DFT results

gamma-PdCl2, conduction electrons / r2SCAN + SOC (remark: The undoped crystal's own electrons and holes change the coefficient by 10 μV/K or more up to 10¹⁹ per cm³ at 900 K, and the second set's often at heavier doping and lower temperature too. Those values hang on the gap, and on giving electrons and holes the same relaxation time. r2SCAN usually makes a gap too narrow. HSE06 gives these bands a gap of 2.08 eV) / (S²σ/τ)_max at T = 300 K: 7.5 ×10¹⁰ W/(m K² s) / (S²σ/τ)_max at T = 600 K: 20 ×10¹⁰ W/(m K² s) / (S²σ/τ)_max at T = 900 K: 34 ×10¹⁰ W/(m K² s)